DFT results

- Mn2FeNi (Pmm2), at 6 GPa: r²SCAN near-Fermi-level density of states (DOS, window half-width ≈ 0.2 eV) 1.030 states/eV per atom, Fermi-surface average of vF 2.347 10⁵ m/s
- MgAg2PbS4 (P-42m): GGA-PBEsol near-Fermi-level density of states (DOS, window half-width ≈ 0.2 eV) 0.232 states/eV per atom, Voigt–Reuss–Hill shear modulus 13.42 GPa, VRH Young's modulus 37.37 GPa, elastic constant C11 67.47 GPa, elastic constant C12 52.85 GPa, elastic constant C13 53.26 GPa